Computed values

Task: estimate the ωB97X-D3(BJ) result for the gas-phase silylation SiHCl3 + SiHCl3 → SiHCl2SiCl3 + HCl.
Answer: entropy change from separated reactants to the transition state on the singlet potential energy surface at 298 K and 1 bar -158.1 J/(mol K) and ΔE_ZPE (singlet TS minus separated reactants) -6.3 kJ/mol

Task: estimate the ωB97X-D3(BJ) result for the gas-phase formation of W(C2H5)Cl5 and Al(C2H5)2Cl from WCl6 and Al(C2H5)3 via ligand exchange.
Answer: entropy change from separated reactants to the transition state on the singlet potential energy surface at 298 K and 1 bar -204.9 J/(mol K) and ΔE_ZPE (singlet TS minus separated reactants) 9.9 kJ/mol

Q: What does ωB97X-D3(BJ) give for the gas-phase abstraction Ru(C2H5)Cp(CO)2 + CH3 → Ru(CH3CH)Cp(CO)2 + CH4?
A: The Δ‡S at 298 K and 1 bar (doublet PES, referenced to separated reactants) is -132.8 J/(mol K) and the ΔZPE‡ (doublet, relative to separated reactants) is -3.9 kJ/mol.

Q: What does ωB97X-D3(BJ) give for the gas-phase protolysis MoOCl4 + CH3CH(CH3)OH → MoO(CH3CH(CH3)O)Cl3 + HCl?
A: The entropy change from separated reactants to the transition state on the singlet potential energy surface at 298 K and 1 bar is -181.3 J/(mol K) and the ΔE_ZPE (singlet TS minus separated reactants) is -9.0 kJ/mol.

Q: What does ωB97X-D3(BJ) give for the gas-phase abstraction Pt(MeCp)(CH3)3 + CH3 → Pt(cyclo[C(CH2)CHCHCHCH])(CH3)3 + CH4?
A: The Δ‡S at 298 K and 1 bar (doublet PES, referenced to separated reactants) is -133.5 J/(mol K) and the ΔZPE‡ (doublet, relative to separated reactants) is -2.9 kJ/mol.

Q: What does ωB97X-D3(BJ) give for the gas-phase reaction RuO4 + Si(NH2)(OSiH3)3 → RuO3(NHSi(OSiH3)3)(OH) (second reactant: a molecular model of an amino group on oxide; surface modeled: silicon oxynitride) (remark: spin-contaminated)?
A: The entropy change from separated reactants to the transition state on the singlet potential energy surface at 298 K and 1 bar is -181.4 J/(mol K) and the ΔE_ZPE (singlet TS minus separated reactants) is -8.3 kJ/mol.

Task: estimate the ωB97X-D3(BJ) result for the gas-phase reaction Hf(CH3O)3Cp + Si(NH2)4 → Hf(NHSi(NH2)3)(CH3O)3 + CpH (second reactant: a molecular model of an amino group; surface modeled: silicon nitride) (remark: another of the model's groups binds in the highest saddle, which may lie too low).
Answer: entropy change from separated reactants to the transition state on the singlet potential energy surface at 298 K and 1 bar -197.5 J/(mol K) and ΔE_ZPE (singlet TS minus separated reactants) -8.8 kJ/mol

Task: estimate the ωB97X-D3(BJ) result for the gas-phase addition Ta((CH3)3CN)(N(CH3)2)3 + SiH4 → TaH(SiH3NC(CH3)3)(N(CH3)2)3.
Answer: entropy change from separated reactants to the transition state on the singlet potential energy surface at 298 K and 1 bar -168.3 J/(mol K) and ΔE_ZPE (singlet TS minus separated reactants) 11.7 kJ/mol

Q: What does ωB97X-D3(BJ) give for the homogeneous gas-phase silylation step TiF4 + SiH4 → Ti(SiH3)F3 + HF?
A: The entropy change from separated reactants to the transition state on the singlet potential energy surface at 298 K and 1 bar is -121.9 J/(mol K) and the ΔE_ZPE (singlet TS minus separated reactants) is -1.4 kJ/mol.

Task: estimate the ωB97X-D3(BJ) result for the gas-phase oxidative-addition pathway from RhCl(PF3) + CH4 to RhH(CH3)Cl(PF3).
Answer: entropy change from separated reactants to the transition state on the singlet potential energy surface at 298 K and 1 bar -140.0 J/(mol K) and ΔE_ZPE (singlet TS minus separated reactants) -0.9 kJ/mol

Q: What does ωB97X-D3(BJ) give for the gas-phase addition of H2O to RuO4 to form RuO3(OH)2?
A: The entropy change from separated reactants to the transition state on the singlet potential energy surface at 298 K and 1 bar is -133.9 J/(mol K) and the ΔE_ZPE (singlet TS minus separated reactants) is 0.6 kJ/mol.

Task: estimate the ωB97X-D3(BJ) result for the gas-phase reaction HfCp2Cl2 + HOSiH2OSiH2OH → Hf(OSiH2OSiH2OH)CpCl2 + CpH (second reactant: a molecular model of a pair of neighbouring silanols; surface modeled: silica).
Answer: entropy change from separated reactants to the transition state on the singlet potential energy surface at 298 K and 1 bar -211.9 J/(mol K) and ΔE_ZPE (singlet TS minus separated reactants) -9.9 kJ/mol

Q: What does ωB97X-D3(BJ) give for the gas-phase conversion of SnCl4 to Sn(NH2NH)Cl3 via protonolysis by N2H4 with release of HCl?
A: The entropy change from separated reactants to the transition state on the singlet potential energy surface at 298 K and 1 bar is -147.8 J/(mol K) and the ΔE_ZPE (singlet TS minus separated reactants) is -8.9 kJ/mol.

Task: estimate the ωB97X-D3(BJ) result for the gas-phase protolysis Rh(CH2CHCH2)(CO)2 + N2H4 → Rh(NH2NH)(CO)2 + CH3CHCH2.
Answer: entropy change from separated reactants to the transition state on the singlet potential energy surface at 298 K and 1 bar -164.5 J/(mol K) and ΔE_ZPE (singlet TS minus separated reactants) -7.2 kJ/mol

Task: estimate the ωB97X-D3(BJ) result for the gas-phase reaction MoO2Br2 + HOSiH2OSiH2OH → MoO(OSiH2OSiH2OH)(OH)Br2 (path: proton relay through the neighboring OH; second reactant: a molecular model of a pair of neighbouring silanols; surface modeled: silica).
Answer: entropy change from separated reactants to the transition state on the singlet potential energy surface at 298 K and 1 bar -221.8 J/(mol K) and ΔE_ZPE (singlet TS minus separated reactants) 0.5 kJ/mol

Task: estimate the ωB97X-D3(BJ) result for TiCl4 + (CH3)3CNH2 → Ti((CH3)3CNH)Cl3 + HCl (protonolysis, gas phase).
Answer: entropy change from separated reactants to the transition state on the singlet potential energy surface at 298 K and 1 bar -163.6 J/(mol K) and ΔE_ZPE (singlet TS minus separated reactants) -12.1 kJ/mol